First-principles data

| crystal | system | theory | remark | ²⁹Si principal hyperfine coupling constant (smallest in magnitude) [MHz] | intermediate-magnitude principal value of the ²⁹Si hyperfine tensor [MHz] | largest-magnitude principal component of A(²⁹Si) [MHz] |
|---|---|---|---|---|---|---|
| 3C-silicon carbide | Cu_Si, 3C polytype, charge -1, spin 1, about C3v symmetry, nucleus: Si with 4 C at 1.86 to 1.90 Å, 3.06 Å from the atom with the most spin, mean of 6 alike | hybrid DFT (HSE06) | the isotropic part lacks core polarization | 3.86 | 5.46 | 5.72 |